Calculated properties

At the SevenNet-0 (machine-learned potential) level, LaPd₂AsP in #107 shows a mixing enthalpy with respect to I4/mmm LaPd₂As₂ and I4/mmm LaPd₂P₂ of -6.940 meV atom⁻¹.